Calculated properties

According to rev-vdW-DF2, IrCl(CO)3 adsorbed on the Ir(111) surface precovered with 15.5 × 10^14 Zn atoms/cm² (slab area 1.03 × 10⁻¹⁴ cm² per cell) (remark: it may split as it lands) has a shortest bond from adsorbate Ir to surface Zn of 2.78 Å, a shortest bond from adsorbate Cl to surface Zn of 2.41 Å, a longest Ir-C bond length within the adsorbate of 1.93 Å, a longest C-O bond length within the adsorbate of 1.16 Å and a Ir-Cl bond length within the adsorbate of 2.48 Å.